Calculated properties

ScHf2NbO8 [I-4, no. 82] by DFT-r2SCAN → computed widest gap near the Fermi level 3.683 eV, computed gap between filled and empty levels 3.683 eV
MgCd2SeTe2 [P3m1, no. 156] by DFT-PBEsol → computed widest gap near the Fermi level 0.539 eV, computed gap between filled and empty levels 0.539 eV
Ga6AlP5As2 [Cm, no. 8], V_{P}^× defect (site 5 of 5), periodic cell with 42 atoms by DFT-HSE06 → computed widest gap near the Fermi level 0.755 eV, computed gap between filled and empty levels 0.458 eV, net spin moment of the cell 1 μB, largest spin moment on one atom 0.166 μB
LaAuS2 [Pc] by DD-r2SCANH → computed widest gap near the Fermi level 3.063 eV, computed gap between filled and empty levels 3.063 eV
P2Se [P21/m, no. 11], I_{Se} defect, 1 out of 8 by HSE06+D3(BJ) → computed widest gap near the Fermi level 0.228 eV, computed gap between filled and empty levels 0.000 eV
YInSe3 [P3m1, no. 156], V_{In}^× defect, periodic cell with 35 atoms by M05-2X (remark: doubtful) → computed widest gap near the Fermi level 2.405 eV, net spin moment of the cell 1 μB, largest spin moment on one atom 0.092 μB
rubidium palladium oxide (Rb2PdO2) [Cmc21], potassium on the rubidium site (4-fold site), 1/12 substitution by GW (G0W0 from HSE06) → computed widest gap near the Fermi level 3.881 eV, computed gap between filled and empty levels 3.881 eV
perovskite ZnGeO3 [Pnma, no. 62], Co_{Ge} defect, 1 out of 8 by DFT-HSE06 (remark: doubtful: the run may have ended in a false, metastable or unconverged electronic or spin state) → computed widest gap near the Fermi level 2.641 eV, computed gap between filled and empty levels 2.641 eV, net spin moment of the cell 1 μB, largest spin moment on one atom 1.018 μB